Computed values

With DFT-PBEsol, we obtain for MoNi3 (Pmmn) (biaxial ε∥ = +2.4%, (001) plane) a density of states within about 0.2 eV of the Fermi level of 0.867 states/eV per atom, an energy relative to the unstrained cell of 17.45 meV/atom and a mean in-plane stress, positive in tension of 9.790 GPa. With MS-PBEl, we obtain for Bi2O6Sr (P-31m) (at a pressure of 2.5 GPa) a mean electron effective mass of 0.42 electron masses. With DFT-r2SCAN, we obtain for B2Co3Zr (P6/mmm) a density of states within about 0.2 eV of the Fermi level of 0.493 states/eV per atom. With PBEsol+D3(BJ), we obtain for ordered Mg0.5Cd0.5S (P3m1) (biaxially strained by +2% in the (10-10) plane, cell otherwise fixed) a mean electron effective mass of 0.18 electron masses. Calculations on Lu3NiGa2In3 (P-62m) with PET-OMat-S (machine-learned potential) (remark: without LO-TO splitting) yield a highest zone-center phonon frequency of 193 cm⁻¹. With MACE-MPA-0 (machine-learned potential), we obtain for CuPd2Sn4 (C2/m) (remark: without LO-TO splitting) a highest zone-center phonon frequency of 171 cm⁻¹. With PET-OMat-S (machine-learned potential), we obtain for Ni2CoTaO6 (R3) a shear modulus (Hill average) of 74.67 GPa, a Young's modulus (Hill average) of 196.9 GPa, an elastic constant C11 of 294.1 GPa, an elastic constant C12 of 140.3 GPa, an elastic constant C13 of 125.5 GPa and an elastic constant C33 of 261.9 GPa. With DFT-HSE06, we obtain for Mg3MnN2O (P4/mmm) a density of states within about 0.2 eV of the Fermi level of 0.188 states/eV per atom, a spin polarisation near the Fermi level of 50.47 % and a largest spin moment on one atom of 3.637 μB. With PET-OMAD-S (machine-learned potential), we obtain for SrIr2Si2 (I4/mmm) (+3% uniaxial strain along [100], other dimensions held) an energy relative to the unstrained cell of 12.06 meV/atom and a uniaxial stress, positive in tension of 7.234 GPa. Calculations on Co4Sc3Ta (P4/mmm) (biaxial ε∥ = -2%, (001) plane) with OFR2 yield a density of states within about 0.2 eV of the Fermi level of 0.734 states/eV per atom. With DFT-r2SCAN, we obtain for C4H7BrINTe2 (Cc) (uniaxial ε_[001] = +2%, ε⊥ = 0) (remark: doubtful: a control may not isolate what it is meant to, or may not be quite as described) a mean electron effective mass of 2.85 electron masses. With DFT-r2SCAN, we obtain for Ge2Ta2W (P4/mbm) an elastic constant C33 of 289.0 GPa, an elastic constant C44 of 136.9 GPa, a Poisson's ratio (Hill average) of 0.288, a longitudinal speed of sound in a polycrystal of 5.019 km/s, a transverse speed of sound in a polycrystal of 2.739 km/s and an elastic Debye temperature of 360.6 K.